First-principles data

Calculations on ordered Si$_{0.5}$Ge$_{0.5}$ [#51] (+2.4% (100) biaxial strain) with GFN1-xTB (tight binding) yield a strain energy per atom of 12.04 meV atom⁻¹ and a half-trace of the in-plane stress tensor (compression negative) of 3.351 GPa.
With DFT-PBE, we obtain for Hf$_5$CuSn$_3$ [#193] (+2% (0001) biaxial strain, out-of-plane dimension fixed) (remark: doubtful: it includes the strain energy of another functional's geometry) a strain energy per atom of -13.55 meV atom⁻¹.